Computed values

[r2SCAN+SOC] ThGa2 (P6/mmm), Y substituting for Th, 1 in 8 (remark: doubtful): density of states within about 0.4 eV of the Fermi energy = 0.253 states/eV per atom
[DFT (PBE)] FePd (R-3m): density of states within about 0.4 eV of the Fermi energy = 0.974 states/eV per atom, spin polarization near the Fermi level = -65.05 %, largest atomic spin magnetic moment = 2.910 Bohr magnetons [experimental value: FePd (CuAuI type, P4/mmm): ordered moment 2.85 μB (for Fe)]
[DFT-LDA] SnSi5C4Ge2 (#156), Si(Ge)^× defect (3-fold site), periodic cell with 48 atoms: density of states within about 0.4 eV of the Fermi energy = 0.146 states/eV per atom
[DFT (PBE)] TaNb3N4 (P-6m2): density of states within about 0.4 eV of the Fermi energy = 0.195 states/eV per atom
[DFT (PBEsol)] Ti2Mo2CN (I-4m2): density of states within about 0.4 eV of the Fermi energy = 0.711 states/eV per atom
[DFT (PBE)] HfNi3 (#194): density of states within about 0.4 eV of the Fermi energy = 0.380 states/eV per atom
[r2SCAN meta-GGA] RbCd4As3 (R-3m), neutral Cd-on-As antisite (8-fold site), 32-atom cell: density of states within about 0.4 eV of the Fermi energy = 0.110 states/eV per atom
[DFT (PBE)] TaSiC2 (#156), C(Si)^× defect, periodic cell with 36 atoms: density of states within about 0.4 eV of the Fermi energy = 0.358 states/eV per atom
[SCAN] HfZrTi4N6 (#5): density of states within about 0.4 eV of the Fermi energy = 0.398 states/eV per atom
[DFT-LDA] PtPdZn2 (#47): density of states within about 0.4 eV of the Fermi energy = 0.208 states/eV per atom
[r2SCAN meta-GGA] orthorhombic PtSi (Pnma), As substituting for Si, 1 in 16: density of states within about 0.4 eV of the Fermi energy = 0.255 states/eV per atom
[DFT (PBEsol)] CdSnSb2 (#156), Sb(Sn)^× defect, periodic cell with 36 atoms: density of states within about 0.4 eV of the Fermi energy = 0.314 states/eV per atom
[r2SCAN meta-GGA] PtCuAl3 (P3m1), Pd substituting for Pt, under +2% of biaxial strain in the (0001) plane, 1 in 9 (remark: doubtful): density of states within about 0.4 eV of the Fermi energy = 0.211 states/eV per atom
[DFT (PBEsol)] CoNiSi4 (#166), Co(i)^× defect, periodic cell with 24 atoms: density of states within about 0.4 eV of the Fermi energy = 0.218 states/eV per atom
[rev-vdW-DF2] HfZrS3Te (#156): density of states within about 0.4 eV of the Fermi energy = 0.211 states/eV per atom
[r2SCAN meta-GGA] rutile IrO2: density of states within about 0.4 eV of the Fermi energy = 0.476 states/eV per atom
[DFT-LDA] Ni2SbTe2 (#194): density of states within about 0.4 eV of the Fermi energy = 0.547 states/eV per atom
[LDA (VWN)] CoFe2O4 (#227): density of states within about 0.4 eV of the Fermi energy = 0.946 states/eV per atom, spin polarization near the Fermi level = -90.11 %, largest atomic spin magnetic moment = 2.111 Bohr magnetons
[BLYP] AuCu2Sn (#38), V(Au)^× defect, periodic cell with 32 atoms: density of states within about 0.4 eV of the Fermi energy = 0.309 states/eV per atom
[DFT (PBEsol)] PtNiTe2 (#164), Te(Pt)^× defect, periodic cell with 36 atoms: density of states within about 0.4 eV of the Fermi energy = 0.638 states/eV per atom
[DFT (PBEsol)] HfZrTi2N4 (#119): density of states within about 0.4 eV of the Fermi energy = 0.406 states/eV per atom
[DFT (PBEsol)] Ti2ZrCN2 (P3m1), B substituting for N (next to 6 Ti), 12.5% B: density of states within about 0.4 eV of the Fermi energy = 0.310 states/eV per atom
[DFT (PBEsol)] Fe2Ni3 (#71): density of states within about 0.4 eV of the Fermi energy = 0.906 states/eV per atom, spin polarization near the Fermi level = -55.11 %, largest atomic spin magnetic moment = 2.666 Bohr magnetons
[r2SCAN+D3(BJ)] NbW2MoS8 (P-6m2), Sb substituting for S (site 4 of 4), 12.5% Sb (remark: doubtful): density of states within about 0.4 eV of the Fermi energy = 0.110 states/eV per atom
[SCAN] Ta6GaGe (Pm-3): density of states within about 0.4 eV of the Fermi energy = 1.032 states/eV per atom
[r2SCAN meta-GGA] hexagonal HfB2, C(B) defect, 1/16 substitution: density of states within about 0.4 eV of the Fermi energy = 0.134 states/eV per atom
[SCAN] Mg16ScAl12 (#217), In(Mg) defect (16-fold site), 1/16 substitution: density of states within about 0.4 eV of the Fermi energy = 0.379 states/eV per atom
[DFT-LDA] In3PSb2 (#156): density of states within about 0.4 eV of the Fermi energy = 0.063 states/eV per atom
[DFT (PBEsol)] AgNiAl (I4mm), Zn substituting for Ni, 1 in 9: density of states within about 0.4 eV of the Fermi energy = 0.387 states/eV per atom
[DFT (PBE)] ordered CuS0.5Se0.5 (#156), Sb(Se) defect (site 2 of 3), x_Sb = 11.1%: density of states within about 0.4 eV of the Fermi energy = 0.335 states/eV per atom
[r2SCAN+SOC] HfTa2Nb2C5 (#8): density of states within about 0.4 eV of the Fermi energy = 0.283 states/eV per atom
[DFT (PBEsol)] Re36SeN11 (#155): density of states within about 0.4 eV of the Fermi energy = 0.432 states/eV per atom